Calculated properties

We ran r²SCAN0 on Ba₆In₄O₁₀TeSe (I4/mmm) (remark: doubtful: it includes the strain energy of another functional's geometry) and found that its energy of mixing from Ba3In2O5Se and Ba3In2O5Te in the P4/mmm structure is 3.232 meV/atom.